{"compound": "polar orthorhombic (Pca21) ZrO2 with Sc on 9.38% of the cation sites and V on 9.38% of the cation sites", "system": "stress-free, one quasi-random Zr26Sc3V3O64 cell, single domain, axis 1 the long one and 3 along the polarization as counted from fluorite", "method": "DFT (LDA)", "remark": "not checked against measurements", "d31 [pm/V]": -22.7, "d32 [pm/V]": -2.8, "d15 [pm/V]": -17.9, "d24 [pm/V]": 2.7}
{"compound": "a-TiO2 with a surface OH coverage of 4.1 per nm²", "system": "H2O adsorbed on a full inhibitor layer of bis(dimethylamino)dimethylsilane (bound by SiMe2(NMe2)2 + H* → SiC4H12N* + C2H7N; 2.0 per nm²), lateral cell area: 1.46 nm²", "method": "r2SCAN+rVV10", "remark": "this method missed its lab check on layers' densities and losses; one patch of a glass that a learned potential made", "molecular adsorption energy (negative if bound) [eV]": -0.80}